Calculated properties

A C atom (in a molecule with no bond to the surface; bonded to 3 H and Si; C-Si 1.86 Å; one of 2 alike) of intact adsorbed SiMe3(OEt) on Ru(0001), with a quarter layer of O in hcp hollows (2×2) (coverage 0.99 per nm²) was studied in r2SCAN ΔSCF on r2SCAN+rVV10 geometries (remark: not checked against measurements; the hole is probably overscreened in this small cell), where its core-level C 1s binding-energy shift (relative to C bonded to 3 H and Si in gaseous SiMe3(OEt), after adding the adsorbate-free surface's work function) equals -0.14 eV and its final-state (screening) part of the C 1s shift (relative to C bonded to 3 H and Si in gaseous SiMe3(OEt), after adding the adsorbate-free surface's work function) equals -1.28 eV.

Within r2SCAN ΔSCF on r2SCAN+rVV10 geometries, a C atom (in a molecule with no bond to the surface; bonded to 3 H and C) of intact adsorbed acetic acid on amorphous Si3N4 with 4.3 NH2 and 4.3 NH per nm² (coverage 0.86 per nm²) (remark: not checked against measurements; one small patch, and a learned potential made the glass; the surface is metastable, as it has a lower form) is found to have a C 1s CLS vs. the C site with 3 H and one C as bonded neighbors in gas-phase AcOH of -2.13 eV, a C 1s BE shift due to initial-state effects (ref. C bound to 3 H and C in AcOH vapour) of -0.75 eV and a final-state contribution to the C 1s core-level shift relative to C bonded to 3 H and C in gas-phase AcOH of -1.38 eV.

A C atom (bonded to 3 H and C; one of 8 alike) of intact adsorbed Hf(NEt2)4 on Al2O3 (amorphous, 7.2 surface OH per nm²) (at a coverage of 0.45/nm²) was studied in PBEsol ΔSCF on r2SCAN+rVV10 geometries (remark: not checked against measurements; one small patch, and a learned potential made the glass; the surface is metastable, as it has a lower form; at best metastable, as a reacted form is lower), where its core-level C 1s binding-energy shift (relative to C bonded to 3 H and C in gaseous Hf(NEt2)4) equals -0.90 eV.

Within PBEsol ΔSCF on r2SCAN+rVV10 geometries, a C atom (in CH3; bonded to 3 H, and to Ga of the surface) of reacted AlMe2(OiPr) (split into C4H10AlO (on Ga and O) and CH3 (on Ga)) on bare β-Ga2O3(010) (coverage 0.73 per nm²) (remark: not checked against measurements; the surface is metastable, as it has a lower form; other products may be lower) is found to have a shift in C 1s binding energy from that of C bonded to 3 H and Al in dimethylaluminum isopropoxide (DMAI) vapor of -0.11 eV.

Within r2SCAN ΔSCF on r2SCAN+rVV10 geometries, a C atom (in CH3O; bonded to 3 H and O) of reacted MeOH (split into CH3O (on Si) and H (on C)) on clean hexagonal 4H-SiC(11-20) (at a coverage of 0.93/nm²) (remark: not checked against measurements; other products may be lower) is found to have a C 1s binding energy shift relative to C bonded to 3 H and O in gas-phase methanol of -1.42 eV, an initial-state part of the C 1s shift (relative to C bonded to 3 H and O in gaseous MeOH) of 0.47 eV and a final-state (screening) part of the C 1s shift (relative to C bonded to 3 H and O in gaseous MeOH) of -1.89 eV.

Within HSE06 ΔSCF on r2SCAN+rVV10 geometries, a C atom (in C8H24N4Ta; bonded to 3 H and N; one of 8 alike) of the adsorbed product of the step O-H* + Ta(NMe2)5 → O-Ta(NMe2)4* + HNMe2 on OH-terminated m-HfO2(-111) (terminal OH: 2.3 nm⁻², bridging OH: 2.3 nm⁻²) (at a coverage of 0.76/nm²) (remark: not checked against measurements; the product may have lower forms) is found to have a C 1s BE shift, ref. C bonded to 3 H and N in gaseous Ta(NMe2)5 of 0.07 eV.

A C atom (in C5H7O2; bonded to H and 2 C, and to Ir of the surface) of the adsorbed product of the step Cu(acac)2 → Cu(acac)* + acac* on bare Ir(111) (coverage 0.98 per nm²) was studied in RPBE ΔSCF on r2SCAN+rVV10 geometries (remark: not checked against measurements; the product may have lower forms), where its C 1s BE shift from C with 4 bonded H neighbors in CH4 vapor (WF of the adsorbate-free surface added) equals -1.29 eV.

Within r2SCAN ΔSCF on r2SCAN+rVV10 geometries, a C atom (bonded to 3 H and N; one of 8 alike) of intact adsorbed Zr(NMe2)4 on SiO2 (amorphous, 4.1 surface OH per nm²) (at a coverage of 0.69/nm²) (remark: not checked against measurements; one small patch, and a learned potential made the glass; the surface is metastable, as it has a lower form; at best metastable, as a reacted form is lower) is found to have a C 1s core-level binding-energy shift relative to C bonded to 3 H and N in gaseous Zr(NMe2)4, averaged over 8 such atoms of -0.17 eV, an initial-state part of the C 1s shift (relative to C bonded to 3 H and N in gaseous Zr(NMe2)4, a mean over 8 such atoms) of 0.53 eV and a core-hole screening (final-state) term of the C 1s binding energy shift w.r.t. C with 3 H and one N neighbors in gas-phase TDMAZ, a mean over 8 such atoms of -0.70 eV.

A C atom (in C3H9Si; bonded to 3 H and Si; one of 3 alike) of reacted SiMe3Cl (split into C3H9Si (on O) and Cl (on Zr)) on hydroxylated monoclinic ZrO2(001), with 7.5 bridging OH per nm² (coverage 0.93 per nm²) was studied in HSE06 ΔSCF on r2SCAN+rVV10 geometries (remark: not checked against measurements; other products may be lower), where its C 1s photoelectron line shift in binding energy, with C coordinated to 3 H and one Si in TMCS vapor set to zero equals -1.34 eV.

A C atom (bonded to H, N and 2 C; one of 2 alike) of intact adsorbed SiH3(NiPr2) on pristine (101) facet of anatase TiO2 (at a coverage of 0.86/nm²) was studied in r2SCAN ΔSCF on r2SCAN+rVV10 geometries (remark: not checked against measurements), where its core-level C 1s binding-energy shift (relative to C bonded to H, N and 2 C in gaseous SiH3(NiPr2)) equals -0.27 eV, its initial-state part of the C 1s shift (relative to C bonded to H, N and 2 C in gaseous SiH3(NiPr2)) equals 0.61 eV and its final-state (screening) part of the C 1s shift (relative to C bonded to H, N and 2 C in gaseous SiH3(NiPr2)) equals -0.88 eV.

Within HSE06 ΔSCF, a C atom (bonded to 2 H at 1.09 Å and 2 Si at 1.94 to 1.96 Å; bonded to the added H; 1.3 Å into the amorphous SiO2 from the interface at the Si face (0001) of 4H-SiC) at interstitial H (charge +1; 1.5 Å into the amorphous SiO2 from the interface at the Si face (0001) of 4H-SiC) in a stack of nitrided SiO2 on the polar faces of 4H-SiC (remark: atoms' shifts narrowly missed their lab check; one small model of the interface; includes a wider rearrangement of the stack; atoms move off their sites; includes this model's interface dipole) is found to have a C 1s CLS vs. the mean BE inside defect-free 4H-SiC of 0.98 eV.

Within PBEsol ΔSCF on r2SCAN+rVV10 geometries, a C atom (bonded to 3 H and C; one of 2 alike) of intact adsorbed iPrOH on InGaZnO4 (amorphous, 6.9 surface OH per nm²) (at a coverage of 0.86/nm²) (remark: not checked against measurements; one small patch, and a learned potential made the glass; the surface is metastable, as it has a lower form) is found to have a C 1s CLS referenced to C bonded to 3 H and C in the free iPrOH molecule, mean of 2 such atoms of -0.61 eV.

A C atom (in C2H6Ga; bonded to 3 H and Ga; one of 2 alike) of reacted GaMe3 (split into C2H6Ga (on Si) and CH3 (on Si)) on bare Si(111), with adatoms and rest atoms (2×2) (coverage 0.65 per nm²) was studied in r2SCAN ΔSCF on r2SCAN+rVV10 geometries (remark: not checked against measurements; the real surface's full reconstruction is left out; other products may be lower), where its ΔEB(C 1s) relative to gas-phase TMGa (C bound to 3 H and Ga) equals -0.88 eV, its carbon 1s initial-state core-level shift relative to C bonded to 3 H and Ga in gaseous GaMe3 equals 0.85 eV and its final-state effect on the carbon 1s binding-energy shift relative to carbon bonded to 3 H and Ga in gas-phase trimethylgallium equals -1.73 eV.

Within PBEsol ΔSCF on r2SCAN+rVV10 geometries, a C atom (in C2H6Al; bonded to 3 H and Al) of the adsorbed product of the step AlMe3 → AlMe2* + Me* on bare Cu(100) (coverage 0.99 per nm²) (remark: not checked against measurements; the product may have lower forms) is found to have a vacuum-referenced C 1s BE shift (adsorbate-free substrate's work function added) from the vapor-phase AlMe3 value for C with bonds to 3 H and Al of -1.50 eV.

Within RPBE ΔSCF on r2SCAN+rVV10 geometries, a C atom (bonded to 2 H and 2 C; one of 2 alike) of intact adsorbed BuSH on bare TiN(100) (coverage 0.86 per nm²) (remark: not checked against measurements; the hole is probably overscreened in this small cell) is found to have a core-level C 1s binding-energy shift (relative to C bonded to 2 H and 2 C in gaseous BuSH, the lower in binding energy of 2 such, after adding the adsorbate-free surface's work function) of -1.56 eV.

Within PBEsol ΔSCF on r2SCAN+rVV10 geometries, a C atom (bonded to 2 H, N and C) of intact adsorbed (3-aminopropyl)triethoxysilane on bare Mo(110) (coverage 0.65 per nm²) (remark: not checked against measurements) is found to have a core-level C 1s binding-energy shift (relative to C bonded to 2 H, N and C in gaseous APTES, after adding the adsorbate-free surface's work function) of -0.05 eV.

A C atom (in C3CoO3; bonded to O and Co, and to Si and Ti of the surface) of reacted Co(CO)3(NO) (split into C3CoO3 (on Si and Ti), N (on Si and Ti) and O (on Si and Ti)) on clean C54 TiSi2(001) surface (at a coverage of 0.64/nm²) was studied in RPBE ΔSCF on r2SCAN+rVV10 geometries (remark: not checked against measurements; the thin slab distorts; the surface is metastable, as it has a lower form; other products may be lower), where its C 1s BE shift (adsorbate-free surface WF added, ref. C bound to O and Co in Co(CO)3(NO) gas) equals -4.45 eV.

A C atom (bonded to 3 H and Pt, and to Ta of the surface) of intact adsorbed Pt(MeCp)Me3 on distorted cubic TaN(100) without adsorbates (at a coverage of 0.65/nm²) was studied in RPBE ΔSCF on r2SCAN+rVV10 geometries (remark: not checked against measurements; the thin slab distorts; the surface is metastable, as it has a lower form; partly dissociated, with a bond stretched by over 18%; the slab is probably too thin, so it may be 0.4 eV off), where its C 1s XPS chemical shift vs. C bonded to 3 H and Pt in gas-phase (MeCp)PtMe3 (adsorbate-free surface work function added) equals -2.03 eV.

Within PBEsol ΔSCF on r2SCAN+rVV10 geometries, a C atom (in C6H6N; bonded to H and 2 C; one of 5 alike) of the adsorbed product of the step OH* + aniline → NHPh* + H2O on MgO(111) (hydroxylated, bridging OH: 13.1 nm⁻²) (at a coverage of 1.09/nm²) (remark: not checked against measurements; the product may have lower forms) is found to have a core-level C 1s binding-energy shift (relative to C bonded to H and 2 C in gaseous aniline, C-C 1.39 to 1.40 Å) of -2.84 eV.

Within r2SCAN ΔSCF, a Mg(C)-Si(C) pair in cubic carbon (space group Fd-3m, no. 227) (charge 0, atom: C with 3 C at 1.52 to 1.54 Å and 1 Si at 1.82 Å, 1.8 Å from the defect) (remark: such values missed their lab check; one k-point can split like atoms by about 0.3 eV) is found to have a C 1s core-level shift relative to the perfect crystal of -1.57 eV, an initial-state contribution to the C 1s core-level shift relative to the perfect crystal of -1.55 eV and a final-state relaxation contribution to the C 1s BE shift from the perfect-lattice value of -0.02 eV.

A C atom (bonded to 3 H and C) of intact adsorbed Pt(MeCp)Me3 on bare GaAs(110) (coverage 0.74 per nm²) was studied in r2SCAN ΔSCF on r2SCAN+rVV10 geometries (remark: not checked against measurements; partly dissociated, with a bond stretched by over 18%), where its core-level C 1s binding-energy shift (relative to C bonded to 3 H and C in gaseous Pt(MeCp)Me3) equals -0.87 eV, its initial-state part of the C 1s shift (relative to C bonded to 3 H and C in gaseous Pt(MeCp)Me3) equals 0.59 eV and its final-state (screening) part of the C 1s shift (relative to C bonded to 3 H and C in gaseous Pt(MeCp)Me3) equals -1.46 eV.

A C atom (bonded to 3 H and Si; one of 3 alike) of intact adsorbed SiMe3(OH) on bare RuAl(110) surface (at a coverage of 1.00/nm²) was studied in PBEsol ΔSCF on r2SCAN+rVV10 geometries (remark: not checked against measurements; the hole is probably overscreened in this small cell; a charge-transfer final state, so the main line may lie higher), where its core-level C 1s binding-energy shift (relative to C bonded to 3 H and Si in gaseous SiMe3(OH), after adding the adsorbate-free surface's work function) equals 0.10 eV.

A C atom (in CH3; bonded to 3 H, and to Zn of the surface) of reacted InMe3 (split into C2H6In (on F and O) and CH3 (on Zn)) on wurtzite ZnO(10-10) face after fluorination to 11.9 F atoms per nm² (at a coverage of 0.75/nm²) was studied in r2SCAN ΔSCF on r2SCAN+rVV10 geometries (remark: not checked against measurements; the surface is metastable, as it has a lower form; other products may be lower), where its chemical shift ΔEb of the C 1s core level relative to C with 3 H and one In as bonded neighbours in an isolated In(CH3)3 molecule equals 0.54 eV, its initial-state C 1s chemical shift relative to C bonded to 3 H and In in gaseous trimethylindium (InMe3) equals 1.44 eV and its ΔBE_FS(C 1s) vs. C bonded to 3 H and In in gas-phase In(CH3)3 equals -0.90 eV.

A C atom (in C6H16N2Zr; bonded to 3 H and N; one of 2 alike) of the adsorbed product of the step O-H* + O-Zr(NEtMe)3* → (O)2Zr(NEtMe)2* + HNEtMe (earlier: Zr(NEtMe)4 binds at O-H and loses NEtMe as HNEtMe) on hydroxylated hexagonal La2O3(0001) (10.0 OH/nm²) (at a coverage of 0.83/nm²) was studied in PBEsol ΔSCF on r2SCAN+rVV10 geometries (remark: not checked against measurements; one of several forms of this termination; the surface is metastable, as it has a lower form; the product may have lower forms; a little less sure, as it converged slowly), where its ΔBE C 1s vs. isolated Zr(NEtMe)4 molecule (C bonded to 3 H and N, 4-atom average) equals -1.78 eV.

A C atom (bonded to O and 2 C) of intact adsorbed hexafluoroacetylacetone (enol) on amorphous Si2N2O surface with NH2, OH and NH densities of 1.7, 3.4 and 3.4 nm⁻², respectively (at a coverage of 0.85/nm²) was studied in PBEsol ΔSCF on r2SCAN+rVV10 geometries (remark: not checked against measurements; one small patch, and a learned potential made the glass; the surface is metastable, as it has a lower form; at best metastable, as a reacted form is lower), where its C 1s binding energy shift relative to C bonded to O and 2 C in gas-phase Hhfac (heavy-atom neighbors at 1.23, 1.43 and 1.54 Å) equals -2.42 eV.

Within PBEsol ΔSCF on r2SCAN+rVV10 geometries, a C atom (in C10H9Ru; bonded to H, 2 C and Ru; one of 9 alike) of the adsorbed product of the step RuCp2 → C10H9Ru* + H* (RuCp2 dissociates at a C-H bond of a ring) on O-covered Pt(111) (0.25 ML, fcc sites, 2×2) (at a coverage of 0.94/nm²) (remark: not checked against measurements; the program warned about the relaxation's electronic state; the product may have lower forms) is found to have a vacuum-referenced C 1s binding-energy shift (work function of the adsorbate-free surface added) vs. C bonded to H, 2 C and Ru in gas-phase bis(cyclopentadienyl)ruthenium of 0.58 eV.